{"formula": "BaCu5In", "sg": "I-4m2", "xc": "r²SCAN", "real part of the dielectric function at 633 nm": -11, "imaginary permittivity ε″ at 633 nm": 12}